According to r2SCAN+rVV10, triclinic C14H17N5O in P-1 has a N 2p orbital occupancy per atom of 3.1 and a centre of gravity of the occupied N 2p states with respect to the top of the valence band of -4.08 eV.

According to r²SCAN, trigonal Ac2AsH2Cl in P-3m1 has an As 4p orbital occupancy per atom of 3.8, a centre of gravity of the occupied As 4p states with respect to the top of the valence band of -0.68 eV, a H 1s orbital occupancy per atom of 1.1, a centre of gravity of the occupied H 1s states with respect to the top of the valence band of -2.32 eV, a Cl 3p orbital occupancy per atom of 5.3 and a centre of gravity of the occupied Cl 3p states with respect to the top of the valence band of -4.84 eV.

At the r²SCAN level, SrPd3Hf4O12 in Im-3 shows a Pd 4d orbital occupancy per atom of 8.6, a centre of gravity of the occupied Pd 4d states with respect to the top of the valence band of -1.75 eV, a Hf 5d orbital occupancy per atom of 1.7, a centre of gravity of the occupied Hf 5d states with respect to the top of the valence band of -4.49 eV, an O 2p orbital occupancy per atom of 5.0 and a centre of gravity of the occupied O 2p states with respect to the top of the valence band of -3.66 eV.

At the r2SCAN+rVV10 level, rhombohedral Fr2TlCl3 in R-3c shows a Tl 6s orbital occupancy per atom of 1.9, a centre of gravity of the occupied Tl 6s states with respect to the top of the valence band of -3.57 eV, a Tl 6p orbital occupancy per atom of 0.7, a Cl 3p orbital occupancy per atom of 5.7 and a centre of gravity of the occupied Cl 3p states with respect to the top of the valence band of -1.42 eV.

According to r²SCAN, Zr3TiCu2 in P4mm has a Zr 4d orbital occupancy per atom of 3.2, a zirconium 4d band centre (filled states only, Fermi level at zero) of -1.70 eV, a Ti 3d orbital occupancy per atom of 2.9, a titanium 3d band centre (filled states only, Fermi level at zero) of -1.50 eV, a Cu 3d orbital occupancy per atom of 9.7 and a copper 3d band centre (filled states only, Fermi level at zero) of -3.53 eV.

According to r²SCAN, NbRu5Ga4 in P4/mmm has a Nb 4d orbital occupancy per atom of 3.9, a niobium 4d band centre (filled states only, Fermi level at zero) of -3.57 eV, a Ru 4d orbital occupancy per atom of 7.4, a ruthenium 4d band centre (filled states only, Fermi level at zero) of -2.35 eV, a Ga 4s orbital occupancy per atom of 1.0 and a gallium 4s band centre (filled states only, Fermi level at zero) of -7.48 eV.

According to r2SCAN+U, monoclinic NaCuAsO4 in P21/c has an O 2p orbital occupancy per atom of 5.1 and a centre of gravity of the occupied O 2p states with respect to the top of the valence band of -2.49 eV.

At the r²SCAN level, Sr3Pd2Sn4 in C2/m shows a Pd 4d orbital occupancy per atom of 9.5, a palladium 4d band centre (filled states only, Fermi level at zero) of -2.94 eV, a Sn 5s orbital occupancy per atom of 1.6, a tin 5s band centre (filled states only, Fermi level at zero) of -7.63 eV, a Sn 5p orbital occupancy per atom of 3.1 and a tin 5p band centre (filled states only, Fermi level at zero) of -2.58 eV.

At the r²SCAN level, BaRhInSn in R3m shows an In 5p orbital occupancy per atom of 2.2, an indium 5p band centre (filled states only, Fermi level at zero) of -2.52 eV, a Sn 5s orbital occupancy per atom of 1.4, a tin 5s band centre (filled states only, Fermi level at zero) of -7.44 eV, a Sn 5p orbital occupancy per atom of 2.9 and a tin 5p band centre (filled states only, Fermi level at zero) of -2.66 eV.

According to r²SCAN, monoclinic Ca2Ir2Zn3 in C2/m has an Ir 5d orbital occupancy per atom of 8.7, an iridium 5d band centre (filled states only, Fermi level at zero) of -2.27 eV, a Zn 3d orbital occupancy per atom of 10 and a zinc 3d band centre (filled states only, Fermi level at zero) of -7.26 eV.

At the r2SCAN+rVV10 level, monoclinic Sr5Au2Bi5 in C2/m shows an Au 5d orbital occupancy per atom of 9.8, a gold 5d band centre (filled states only, Fermi level at zero) of -4.80 eV, a Bi 6s orbital occupancy per atom of 1.8, a bismuth 6s band centre (filled states only, Fermi level at zero) of -10.91 eV, a Bi 6p orbital occupancy per atom of 4.3 and a bismuth 6p band centre (filled states only, Fermi level at zero) of -2.22 eV.

At the r²SCAN level, orthorhombic CaV2B6 in Immm shows a V 3d orbital occupancy per atom of 3.9, a vanadium 3d band centre (filled states only, Fermi level at zero) of -2.84 eV, a B 2p orbital occupancy per atom of 2.6 and a boron 2p band centre (filled states only, Fermi level at zero) of -4.60 eV.

According to r²SCAN, W2Co3Rh3 in Pm has a W 5d orbital occupancy per atom of 4.9, a tungsten 5d band centre (filled states only, Fermi level at zero) of -3.44 eV, a Co 3d orbital occupancy per atom of 7.7, a cobalt 3d band centre (filled states only, Fermi level at zero) of -2.42 eV, a Rh 4d orbital occupancy per atom of 8.2 and a rhodium 4d band centre (filled states only, Fermi level at zero) of -3.51 eV.

According to r2SCAN+rVV10, orthorhombic K3Ga2As2 in Immm has a K 3p orbital occupancy per atom of 6.0, a potassium 3p band centre (filled states only, Fermi level at zero) of -15.23 eV, a Ga 4s orbital occupancy per atom of 1.1, a gallium 4s band centre (filled states only, Fermi level at zero) of -7.10 eV, a Ga 4p orbital occupancy per atom of 2.2 and an As 4s orbital occupancy per atom of 1.6.

According to r2SCAN+rVV10, monoclinic Sc3BiSb2 in C2/c has a Sc 3d orbital occupancy per atom of 1.8, a scandium 3d band centre (filled states only, Fermi level at zero) of -2.18 eV, a Bi 6s orbital occupancy per atom of 1.7, a bismuth 6s band centre (filled states only, Fermi level at zero) of -11.05 eV, a Bi 6p orbital occupancy per atom of 4.0 and a bismuth 6p band centre (filled states only, Fermi level at zero) of -2.43 eV.

According to r²SCAN, monoclinic Ag6Au2In in C2/c has an In 5p orbital occupancy per atom of 2.6 and an indium 5p band centre (filled states only, Fermi level at zero) of -3.57 eV.

According to r²SCAN, cubic ZrCu3 in Fm-3m has a Zr 4d orbital occupancy per atom of 3.5, a zirconium 4d band centre (filled states only, Fermi level at zero) of -2.35 eV, a Cu 3d orbital occupancy per atom of 9.7 and a copper 3d band centre (filled states only, Fermi level at zero) of -3.11 eV.

According to r2SCAN+rVV10, Na3Cr2ZrTe6 in C2/m has a Cr 3d orbital occupancy per atom of 4.8, a chromium 3d band centre (filled states only, Fermi level at zero) of -2.56 eV, a Zr 4d orbital occupancy per atom of 2.7, a Te 5s orbital occupancy per atom of 1.8, a tellurium 5s band centre (filled states only, Fermi level at zero) of -11.60 eV and a Te 5p orbital occupancy per atom of 4.8.

According to r²SCAN, La2Ni2Zn in P4/mbm has a Zn 3d orbital occupancy per atom of 10 and a zinc 3d band centre (filled states only, Fermi level at zero) of -7.09 eV.

At the r2SCAN+rVV10 level, triclinic C16H11N4O3Re in P-1 shows a Re 5d orbital occupancy per atom of 5.7, a centre of gravity of the occupied Re 5d states with respect to the top of the valence band of -2.47 eV, a C 2p orbital occupancy per atom of 2.6, a centre of gravity of the occupied C 2p states with respect to the top of the valence band of -5.39 eV, an O 2p orbital occupancy per atom of 4.5 and a centre of gravity of the occupied O 2p states with respect to the top of the valence band of -6.02 eV.

According to r²SCAN, tetragonal Sr2PdZn3Ga4 in P-4m2 has a Pd 4d orbital occupancy per atom of 9.4, a palladium 4d band centre (filled states only, Fermi level at zero) of -3.21 eV, a Zn 3d orbital occupancy per atom of 9.9, a zinc 3d band centre (filled states only, Fermi level at zero) of -7.51 eV, a Ga 4s orbital occupancy per atom of 1.5 and a gallium 4s band centre (filled states only, Fermi level at zero) of -6.22 eV.

According to r²SCAN, orthorhombic TaVW14 in Cmmm has a Ta 5d orbital occupancy per atom of 4.0, a tantalum 5d band centre (filled states only, Fermi level at zero) of -2.72 eV, a V 3d orbital occupancy per atom of 3.8, a vanadium 3d band centre (filled states only, Fermi level at zero) of -1.87 eV, a W 5d orbital occupancy per atom of 4.9 and a tungsten 5d band centre (filled states only, Fermi level at zero) of -3.02 eV.

At the r2SCAN+rVV10 level, monoclinic Ba6Te3Se2S in C2/m shows a Ba 5p orbital occupancy per atom of 6.0, a centre of gravity of the occupied Ba 5p states with respect to the top of the valence band of -12.39 eV, a Te 5s orbital occupancy per atom of 1.8, a centre of gravity of the occupied Te 5s states with respect to the top of the valence band of -9.15 eV, a Te 5p orbital occupancy per atom of 5.4 and a centre of gravity of the occupied Te 5p states with respect to the top of the valence band of -0.84 eV.

According to r2SCAN+rVV10, triclinic C20H17ClN2O4 in P1 has a N 2p orbital occupancy per atom of 3.3, a centre of gravity of the occupied N 2p states with respect to the top of the valence band of -6.06 eV, a Cl 3p orbital occupancy per atom of 1.4 and a centre of gravity of the occupied Cl 3p states with respect to the top of the valence band of -7.61 eV.